Task: estimate the DFT (PBEsol) result for La2RuTe (R-3m).
Answer: bulk elastic modulus 64 GPa

Q: What does DFT (PBEsol) give for LaCaNiCu (Amm2)?
A: The bulk elastic modulus is 51 GPa.

Task: estimate the DFT (PBEsol) result for ordered V2In0.5Ga0.5 (C2/m).
Answer: bulk elastic modulus 158 GPa

Task: estimate the DFT (r2SCAN) result for ordered Eu5Mg0.5Cd0.5 (I4/mmm).
Answer: bulk elastic modulus 15 GPa

Q: What does PET-OMat-S (machine-learned potential) give for ordered MnS0.75Te0.25 (Cm) (remark: not the ground state)?
A: The bulk elastic modulus is 39 GPa.

Task: estimate the rVV10 result for PbAs2S4 (R-3m).
Answer: bulk elastic modulus 44 GPa

Task: estimate the hybrid DFT (HSE06) result for Ta4AlSi (I422).
Answer: bulk elastic modulus 212 GPa

Q: What does DFT (PBEsol) give for ordered Au2Te0.5Se2.5 (I4/m)?
A: The bulk elastic modulus is 98 GPa.

Q: What does EAM (force field) give for Cu3Ag (P-6m2)?
A: The bulk elastic modulus is 115 GPa.

Q: What does PET-OMat-S (machine-learned potential) give for ZrZn2Si (P4/mmm)?
A: The bulk elastic modulus is 98 GPa.

Task: estimate the PET-OMAD-S (machine-learned potential) result for Nb2W2CN3 (Pmm2).
Answer: bulk elastic modulus 326 GPa

Task: estimate the PET-OMat-S (machine-learned potential) result for MoRhCu (Imm2).
Answer: bulk elastic modulus 218 GPa